DFT results

With LAK on r2SCAN geometries, we obtain for an O atom (bonded to 1 In and 2 Ga; 3.18 Å from the defect) at an O vacancy (charge +2; the missing O was bonded to 1 In, 1 Ga and 2 Zn; nearest metals Ga at 2.2 Å, In at 2.4 Å, Zn at 2.7 Å, Zn at 2.9 Å and Ga at 3.3 Å) in InGaZnO4 (amorphous, quench rate = 270 K/ps) (remark: such values missed their lab check; a learned potential made the glass) a ¹⁷O C_Q of 4.94 MHz.